Relaxed structures from a DFT study of Ga on Al's site at the Al core of the 90° Shockley partial in AlSb (F-43m)

They can include metastable forms and reference structures, such as a clean host or a free molecule. Learned potentials proposed many of the starting structures, and made any amorphous part.

The defect in the dipole's cell (Al287GaSb288, charge +2), relaxed in r2SCAN with forces of up to 0.11 eV/Å left:
576
Lattice="21.3824 -21.4636 0.0156 23.9224 21.4636 -0.0279 0 0 17.4789" pbc="T T T"
Al 24.748 -17.422 0.014
Sb 17.071 -14.742 0.011
Sb 24.634 -14.749 0.009
Al 19.599 -13.845 0.012
Sb 11.959 -11.177 0.021
Sb 19.563 -11.164 0.009
Sb 27.092 -11.149 0.002
Al 22.09 -10.274 0.007
Sb 22.126 -7.595 0.007
Sb 29.623 -7.612 0.001
Al 9.377 -6.677 0.014
Al 17.094 -6.695 0.002
Al 24.65 -6.697 0.004
Al 32.135 -6.75 0.021
Sb 32.195 -4.073 0.021
Sb 9.283 -3.99 0.015
Sb 17.221 -4.015 -0.001
Sb 24.779 -4.016 0.001
Al 4.179 -3.123 0.009
Al 19.788 -3.127 0.002
Al 27.307 -3.111 -0.006
Sb 20.151 -0.464 0
Al 1.242 0.463 0.011
Sb 23.027 3.13 -0.004
Sb 38.59 3.09 0.011
Sb 15.625 3.265 -0.005
Al 25.566 4.043 -0.004
Al 41.114 4.043 -0.011
Al 18.126 4.087 -0.002
Sb 18.201 6.74 0.006
Sb 25.688 6.718 -0.001
Sb 33.327 6.652 0.034
Al 20.705 7.621 -0.001
Al 28.226 7.603 0.005
Al 35.872 7.576 0.001
Sb 13.215 10.258 -0.012
Sb 20.728 10.286 0.005
Sb 28.268 10.285 0
Al 15.721 11.125 0.028
Al 23.232 11.19 -0.005
Al 30.801 11.174 0.014
Sb 23.192 13.867 -0.009
Sb 30.776 13.863 -0.005
Al 18.187 14.675 -0.011
Al 25.703 14.761 -0.012
Sb 25.587 17.44 -0.023
Al 20.551 18.316 -0.021
Sb 3.803 -0.452 0.072
Al 8.646 0.461 0.063
Al 33.304 3.948 0.087
Sb 15.694 13.783 0.074
Al 34.716 -3.276 0.213
Al 15.106 0.674 0.287
Sb 35.252 -0.665 0.734
Al 12.718 0.677 1.421
Sb 37.898 -0.663 1.929
Sb 13.316 -3.893 2.026
Al 13.26 -6.606 2.121
Sb 31.339 -0.499 2.125
Al 26.468 0.47 2.104
Al 42.807 0.481 2.148
Sb 11.935 3.178 2.064
Al 7.062 4.092 2.141
Al 9.473 7.639 2.126
Sb 18.493 -18.319 2.191
Al 21.004 -17.412 2.194
Sb 20.874 -14.741 2.192
Sb 28.363 -14.715 2.173
Al 15.755 -13.887 2.196
Al 23.384 -13.846 2.191
Sb 15.751 -11.184 2.189
Sb 23.344 -11.173 2.188
Sb 30.83 -11.174 2.17
Al 33.349 -10.353 2.183
Al 18.291 -10.279 2.196
Al 25.852 -10.271 2.19
Al 10.695 -10.24 2.21
Sb 33.339 -7.707 2.187
Sb 18.333 -7.589 2.201
Sb 25.881 -7.599 2.187
Sb 10.709 -7.525 2.197
Al 20.877 -6.702 2.194
Al 28.394 -6.718 2.182
Sb 5.494 -4 2.202
Sb 21.01 -4.021 2.199
Sb 28.491 -4.041 2.179
Al 38.262 -3.306 2.188
Al 31.003 -3.175 2.2
Al 8.02 -3.063 2.237
Al 15.957 -3.079 2.162
Al 23.554 -3.111 2.183
Sb 23.905 -0.443 2.163
Al 5.095 0.47 2.24
Al 19.018 0.464 2.209
Sb 4.607 3.122 2.182
Sb 19.293 3.13 2.186
Sb 26.835 3.133 2.169
Al 37.184 3.896 2.193
Al 21.808 4.036 2.184
Al 29.416 4.002 2.178
Al 14.386 4.158 2.157
Sb 37.135 6.615 2.178
Sb 21.927 6.709 2.185
Sb 29.505 6.691 2.183
Sb 14.45 6.797 2.188
Al 16.967 7.612 2.193
Al 24.442 7.619 2.184
Al 32.061 7.563 2.228
Sb 16.975 10.267 2.209
Sb 24.484 10.297 2.183
Sb 32.092 10.271 2.198
Al 19.474 11.163 2.19
Al 27.006 11.193 2.183
Sb 19.433 13.831 2.189
Sb 26.981 13.876 2.177
Al 21.926 14.744 2.177
Al 29.506 14.778 2.182
Sb 21.806 17.419 2.165
Al 24.296 18.331 2.161
Sb 23.954 21.005 2.165
Al 35.833 -6.855 2.3
Sb 16.506 -0.448 2.262
Sb 34.536 3.038 2.322
Sb 35.796 -4.204 2.427
Sb 7.701 -0.387 2.399
Al 33.788 0.459 2.656
Sb 12.753 -0.401 3.969
Al 38.911 0.46 4.231
Sb 14.508 -7.521 4.339
Al 12.141 -3.017 4.266
Sb 27.585 -0.451 4.329
Sb 41.501 -0.457 4.271
Al 30.092 0.464 4.255
Sb 15.559 3.132 4.32
Al 41.11 4.034 4.341
Al 10.741 4.132 4.278
Sb 10.72 6.782 4.302
Sb 25.569 17.426 4.348
Al 20.552 18.338 4.343
Sb 22.258 -18.329 4.379
Al 24.754 -17.418 4.379
Sb 17.069 -14.752 4.374
Sb 24.628 -14.752 4.376
Al 19.598 -13.855 4.375
Al 27.125 -13.855 4.372
Sb 11.961 -11.186 4.387
Sb 19.567 -11.176 4.374
Sb 27.077 -11.191 4.371
Al 22.092 -10.283 4.374
Al 29.581 -10.321 4.359
Al 14.487 -10.234 4.364
Sb 29.575 -7.669 4.366
Sb 22.131 -7.605 4.372
Al 32.095 -6.891 4.373
Al 17.072 -6.663 4.382
Al 24.651 -6.7 4.37
Al 9.452 -6.563 4.387
Sb 32.089 -4.256 4.362
Sb 39.488 -4.099 4.402
Sb 17.168 -3.971 4.391
Sb 24.775 -4.024 4.365
Sb 9.476 -3.827 4.389
Al 4.155 -3.136 4.377
Al 19.758 -3.108 4.378
Al 27.298 -3.124 4.36
Sb 3.803 -0.462 4.378
Sb 20.134 -0.444 4.438
Al 1.266 0.471 4.356
Al 15.264 0.458 4.424
Al 22.7 0.464 4.379
Sb 23.038 3.13 4.365
Sb 30.664 3.096 4.39
Sb 38.567 3.117 4.358
Sb 8.244 3.253 4.354
Al 18.065 4.025 4.365
Al 25.58 4.039 4.356
Sb 33.322 6.641 4.44
Sb 18.172 6.694 4.376
Sb 25.703 6.72 4.362
Al 20.681 7.592 4.368
Al 28.24 7.616 4.363
Al 35.872 7.563 4.371
Al 13.217 7.652 4.368
Sb 13.209 10.297 4.374
Sb 20.715 10.262 4.369
Sb 28.292 10.307 4.363
Al 15.73 11.113 4.401
Al 23.22 11.176 4.368
Al 30.828 11.217 4.374
Sb 15.715 13.761 4.444
Sb 23.183 13.852 4.362
Sb 30.838 13.925 4.361
Al 18.189 14.695 4.383
Al 25.692 14.75 4.359
Al 33.29 3.935 4.508
Al 34.51 -3.302 4.604
Al 8.795 0.667 4.654
Sb 34.006 -0.681 5.141
Al 11.182 0.671 5.819
Sb 31.348 -0.67 6.307
Sb 11.918 3.176 6.447
Sb 15.771 -11.151 6.545
Sb 30.833 -11.174 6.544
Al 13.257 -6.609 6.544
Sb 21.02 -4.024 6.55
Sb 13.312 -3.894 6.532
Al 30.956 -3.3 6.535
Sb 37.905 -0.509 6.467
Al 26.447 0.486 6.535
Al 42.783 0.467 6.461
Al 21.798 4.024 6.547
Al 29.38 4.034 6.549
Al 14.411 4.062 6.511
Sb 14.437 6.722 6.536
Al 9.481 7.634 6.502
Al 24.441 7.606 6.548
Sb 24.482 10.285 6.55
Al 27.005 11.179 6.548
Sb 26.974 13.862 6.542
Al 21.927 14.75 6.545
Al 29.499 14.756 6.541
Sb 21.81 17.429 6.531
Al 24.301 18.341 6.532
Sb 23.967 21.018 6.506
Sb 18.468 -18.329 6.557
Al 20.987 -17.425 6.563
Sb 20.862 -14.751 6.564
Sb 28.365 -14.71 6.571
Al 23.376 -13.859 6.564
Al 15.799 -13.84 6.559
Sb 23.333 -11.185 6.562
Al 18.309 -10.268 6.556
Al 25.842 -10.287 6.555
Al 33.342 -10.324 6.576
Al 10.697 -10.245 6.572
Sb 33.335 -7.675 6.583
Sb 18.348 -7.586 6.551
Sb 25.862 -7.619 6.557
Sb 10.709 -7.53 6.569
Al 28.375 -6.757 6.554
Al 35.842 -6.846 6.638
Al 20.889 -6.701 6.555
Sb 28.442 -4.092 6.554
Sb 5.473 -4.025 6.555
Al 38.224 -3.19 6.563
Al 7.997 -3.09 6.559
Al 15.925 -3.051 6.599
Al 23.564 -3.115 6.551
Sb 23.917 -0.45 6.557
Al 4.926 0.48 6.589
Al 18.838 0.462 6.612
Sb 4.605 3.141 6.553
Sb 19.271 3.116 6.553
Sb 26.815 3.146 6.551
Al 37.281 4.019 6.578
Al 7.075 4.098 6.571
Sb 21.922 6.7 6.552
Sb 29.492 6.715 6.557
Sb 37.194 6.703 6.554
Al 16.946 7.59 6.562
Al 32.043 7.594 6.596
Sb 16.968 10.249 6.584
Sb 32.085 10.293 6.566
Al 19.472 11.141 6.555
Sb 19.444 13.805 6.553
Sb 35.809 -4.195 6.716
Sb 7.438 -0.455 6.677
Sb 34.743 3.089 6.697
Sb 16.221 -0.377 6.76
Al 35.475 0.503 7.019
Sb 11.151 -0.441 8.35
Al 11.816 -3.055 8.632
Al 39.157 0.45 8.599
Al 30.352 0.46 8.61
Al 10.749 4.117 8.641
Sb 22.254 -18.333 8.747
Sb 17.071 -14.742 8.749
Sb 24.635 -14.749 8.748
Al 27.123 -13.813 8.746
Sb 19.564 -11.165 8.748
Sb 27.092 -11.151 8.742
Al 14.498 -10.265 8.735
Al 22.09 -10.274 8.746
Al 29.603 -10.278 8.729
Sb 14.539 -7.569 8.708
Sb 22.126 -7.595 8.746
Sb 29.623 -7.612 8.74
Al 17.094 -6.696 8.74
Al 24.651 -6.697 8.743
Sb 39.48 -4.127 8.721
Sb 17.221 -4.016 8.736
Sb 24.779 -4.016 8.741
Al 19.789 -3.128 8.74
Al 27.307 -3.111 8.733
Sb 20.15 -0.464 8.736
Sb 41.664 -0.466 8.681
Sb 27.756 -0.45 8.656
Al 22.684 0.468 8.722
Sb 8.301 3.141 8.732
Sb 23.026 3.13 8.736
Sb 30.696 3.116 8.707
Sb 15.621 3.266 8.736
Al 25.566 4.044 8.735
Al 41.114 4.043 8.728
Al 18.127 4.085 8.738
Sb 18.2 6.739 8.746
Sb 25.689 6.719 8.739
Sb 10.713 6.765 8.684
Al 13.22 7.611 8.721
Al 20.704 7.621 8.738
Al 28.227 7.604 8.744
Al 35.872 7.577 8.74
Sb 13.215 10.259 8.728
Sb 20.729 10.287 8.744
Sb 28.269 10.287 8.74
Al 23.233 11.191 8.734
Sb 23.194 13.868 8.73
Sb 30.778 13.866 8.737
Al 18.187 14.675 8.729
Al 25.705 14.763 8.729
Sb 25.59 17.442 8.718
Al 20.551 18.316 8.718
Al 24.751 -17.422 8.757
Al 19.599 -13.845 8.751
Sb 11.959 -11.176 8.761
Al 32.135 -6.75 8.761
Al 9.38 -6.676 8.757
Sb 32.195 -4.073 8.76
Sb 9.287 -3.987 8.763
Al 4.184 -3.121 8.753
Sb 3.82 -0.448 8.819
Al 1.251 0.464 8.75
Al 8.656 0.47 8.849
Sb 38.591 3.09 8.75
Al 33.304 3.948 8.827
Sb 33.327 6.652 8.773
Al 15.721 11.125 8.768
Al 30.803 11.176 8.754
Sb 15.695 13.783 8.813
Al 34.716 -3.276 8.953
Al 15.105 0.676 9.015
Sb 35.251 -0.665 9.473
Al 12.711 0.675 10.195
Sb 37.898 -0.664 10.668
Sb 13.321 -3.905 10.769
Al 26.468 0.47 10.843
Sb 11.932 3.179 10.809
Sb 18.493 -18.318 10.929
Al 21.005 -17.412 10.934
Sb 20.873 -14.741 10.931
Sb 28.364 -14.719 10.915
Al 15.755 -13.887 10.935
Al 23.384 -13.846 10.931
Sb 15.751 -11.184 10.928
Sb 23.344 -11.173 10.927
Sb 30.829 -11.173 10.91
Al 33.348 -10.353 10.924
Al 18.291 -10.28 10.935
Al 25.852 -10.271 10.929
Al 10.695 -10.241 10.95
Sb 33.338 -7.707 10.927
Sb 18.333 -7.59 10.94
Sb 25.881 -7.599 10.926
Sb 10.709 -7.526 10.939
Al 20.877 -6.702 10.932
Al 28.394 -6.718 10.921
Al 13.262 -6.615 10.861
Sb 5.5 -3.993 10.945
Sb 21.01 -4.021 10.937
Sb 28.491 -4.041 10.918
Al 38.261 -3.306 10.928
Al 31.003 -3.175 10.94
Al 15.958 -3.085 10.9
Al 23.554 -3.111 10.922
Sb 31.34 -0.499 10.865
Sb 23.904 -0.443 10.902
Al 19.016 0.465 10.941
Al 42.807 0.482 10.884
Sb 4.607 3.122 10.925
Sb 19.291 3.13 10.927
Sb 26.835 3.133 10.908
Al 37.185 3.896 10.932
Al 21.808 4.037 10.923
Al 29.416 4.002 10.917
Al 7.065 4.087 10.895
Al 14.383 4.159 10.901
Sb 37.135 6.615 10.917
Sb 21.926 6.709 10.924
Sb 29.505 6.691 10.922
Sb 14.45 6.796 10.928
Al 9.472 7.641 10.866
Al 16.966 7.612 10.933
Al 24.442 7.619 10.924
Sb 16.975 10.266 10.948
Sb 24.485 10.298 10.922
Sb 32.092 10.271 10.938
Al 19.474 11.163 10.929
Al 27.007 11.195 10.923
Sb 19.434 13.831 10.928
Sb 26.984 13.879 10.917
Al 21.926 14.744 10.917
Al 29.509 14.784 10.924
Sb 21.806 17.419 10.904
Al 24.296 18.331 10.9
Sb 23.953 21.005 10.899
Al 35.833 -6.856 11.039
Al 8.026 -3.046 10.988
Sb 16.502 -0.451 10.997
Al 5.111 0.473 10.995
Al 32.061 7.562 10.968
Sb 34.536 3.038 11.062
Sb 35.796 -4.204 11.166
Sb 7.721 -0.368 11.19
Al 33.789 0.458 11.396
Sb 12.782 -0.422 12.716
Al 12.147 -3.028 13.008
Sb 41.502 -0.457 13.008
Al 30.092 0.464 12.994
Al 38.911 0.459 12.969
Al 10.723 4.137 13.018
Sb 10.719 6.786 13.041
Sb 22.256 -18.329 13.119
Al 24.752 -17.419 13.121
Sb 17.069 -14.752 13.114
Sb 24.627 -14.752 13.116
Al 19.598 -13.855 13.115
Al 27.124 -13.854 13.112
Sb 11.961 -11.188 13.127
Sb 19.567 -11.176 13.114
Sb 27.076 -11.191 13.111
Al 22.092 -10.283 13.113
Al 29.58 -10.321 13.099
Al 14.488 -10.237 13.105
Sb 29.575 -7.669 13.106
Sb 22.13 -7.605 13.111
Sb 14.509 -7.525 13.081
Al 32.095 -6.891 13.112
Al 17.072 -6.663 13.121
Al 24.65 -6.7 13.109
Al 9.452 -6.56 13.129
Sb 32.089 -4.256 13.101
Sb 39.488 -4.1 13.141
Sb 17.169 -3.971 13.131
Sb 24.775 -4.024 13.104
Sb 9.479 -3.824 13.134
Al 4.152 -3.134 13.118
Al 19.758 -3.109 13.117
Al 27.297 -3.124 13.1
Sb 3.789 -0.462 13.114
Sb 27.584 -0.452 13.068
Al 1.259 0.471 13.091
Al 22.696 0.464 13.116
Sb 15.557 3.128 13.061
Sb 23.038 3.129 13.104
Sb 30.664 3.096 13.129
Sb 38.567 3.117 13.097
Sb 8.243 3.233 13.101
Al 18.063 4.023 13.108
Al 25.579 4.039 13.095
Al 41.11 4.034 13.08
Sb 18.171 6.692 13.116
Sb 25.702 6.72 13.102
Al 20.68 7.59 13.108
Al 28.24 7.616 13.103
Al 35.872 7.562 13.111
Al 13.216 7.651 13.109
Sb 13.209 10.296 13.114
Sb 20.715 10.261 13.109
Sb 28.292 10.307 13.103
Al 15.73 11.113 13.141
Al 23.219 11.175 13.107
Al 30.828 11.218 13.113
Sb 23.182 13.851 13.102
Sb 30.839 13.926 13.101
Al 18.189 14.695 13.122
Al 25.691 14.749 13.098
Sb 25.568 17.425 13.087
Al 20.551 18.337 13.082
Sb 20.128 -0.445 13.175
Al 15.278 0.452 13.17
Al 33.29 3.935 13.247
Sb 33.322 6.641 13.18
Sb 15.715 13.76 13.184
Al 34.51 -3.302 13.344
Ga 8.882 0.663 13.43
Sb 34.006 -0.681 13.881
Al 11.195 0.665 14.529
Sb 31.348 -0.669 15.047
Sb 37.907 -0.509 15.207
Al 42.78 0.467 15.2
Sb 11.905 3.174 15.179
Al 9.478 7.634 15.241
Sb 23.961 21.017 15.243
Sb 18.466 -18.33 15.297
Al 20.985 -17.425 15.302
Sb 20.861 -14.751 15.304
Sb 28.363 -14.711 15.31
Al 23.375 -13.858 15.303
Al 15.799 -13.84 15.3
Sb 15.771 -11.151 15.286
Sb 23.333 -11.184 15.301
Sb 30.832 -11.174 15.284
Al 18.309 -10.267 15.296
Al 25.841 -10.286 15.294
Al 33.342 -10.325 15.315
Al 10.696 -10.246 15.311
Sb 33.335 -7.676 15.323
Sb 18.348 -7.586 15.291
Sb 25.862 -7.618 15.296
Sb 10.709 -7.531 15.308
Al 28.375 -6.757 15.294
Al 20.888 -6.7 15.294
Al 13.258 -6.611 15.285
Sb 28.442 -4.092 15.293
Sb 5.472 -4.027 15.293
Sb 21.019 -4.023 15.29
Sb 13.315 -3.898 15.275
Al 30.956 -3.3 15.275
Al 38.224 -3.19 15.303
Al 7.987 -3.071 15.297
Al 15.927 -3.051 15.339
Al 23.563 -3.115 15.291
Sb 23.914 -0.449 15.296
Al 4.914 0.474 15.324
Al 26.444 0.486 15.274
Sb 4.602 3.14 15.293
Sb 19.272 3.115 15.294
Sb 26.814 3.146 15.29
Al 21.798 4.022 15.287
Al 29.379 4.034 15.288
Al 37.282 4.019 15.318
Al 7.071 4.097 15.303
Al 14.402 4.051 15.253
Sb 14.434 6.714 15.275
Sb 21.921 6.699 15.292
Sb 29.491 6.714 15.296
Sb 37.194 6.703 15.294
Al 16.943 7.586 15.301
Al 24.44 7.605 15.287
Al 32.043 7.593 15.335
Sb 16.966 10.246 15.323
Sb 24.481 10.284 15.289
Sb 32.085 10.292 15.305
Al 19.47 11.139 15.295
Al 27.004 11.178 15.288
Sb 19.443 13.803 15.292
Sb 26.972 13.86 15.281
Al 21.925 14.748 15.284
Al 29.496 14.756 15.28
Sb 21.808 17.428 15.27
Al 24.298 18.34 15.271
Al 35.842 -6.847 15.378
Sb 7.413 -0.442 15.382
Al 18.839 0.46 15.356
Sb 34.743 3.088 15.437
Sb 35.809 -4.195 15.455
Sb 16.228 -0.378 15.507
Al 35.476 0.503 15.758
Sb 11.145 -0.433 17.053
Al 39.158 0.449 17.34
Al 30.351 0.46 17.349
Sb 14.539 -7.568 17.45
Al 11.807 -3.045 17.364
Sb 41.665 -0.466 17.422
Sb 27.755 -0.449 17.395
Sb 30.695 3.116 17.446
Al 10.742 4.115 17.378
Sb 10.712 6.764 17.422
Sb 22.252 -18.333 17.487
Al 27.121 -13.811 17.481
Al 14.497 -10.264 17.476
Al 29.603 -10.278 17.469
Sb 39.48 -4.127 17.46
Al 22.683 0.467 17.464
Sb 8.297 3.136 17.463
Al 13.22 7.609 17.458
